Simulation summary

InGaZnO4 (amorphous, quench rate = 270 K/ps), In atom (neighbours O at 2.10, 2.17, 2.20, 2.23, 2.24 and 2.32 Å; nearest metal Zn at 2.96 Å; 2.81 Å from the defect) at interstitial H (charge +1; as a hydroxyl; nearest metals Zn at 2.4 Å, Zn at 2.5 Å, Ga at 2.6 Å, In at 2.8 Å and Zn at 2.8 Å) by r2SCAN (remark: such values missed their lab check, which had only other elements; a learned potential made the glass; includes a lasting rearrangement of the glass; the sign means little, as η is near 1) -> quadrupole coupling C_Q of ¹¹⁵In -227 MHz, field-gradient asymmetry η 0.91